## Ga dangling bond with three N back-bonds and added CH3 near the Si3N4 interface on the polar faces of GaN, interface 1 (Si3N4 on Ga-polar GaN(0001)), 0.6 Å into the GaN
HISS results
remark: one site in one model; the defect moves or rebonds away from this site; the site was built around H, so may be tight; a lower structure may be missing; its depth differs with its charge; not checked against measurements
E_b (positive = bound) vs. free CH3 radical, E_F = E_CBM of GaN: 0.33 eV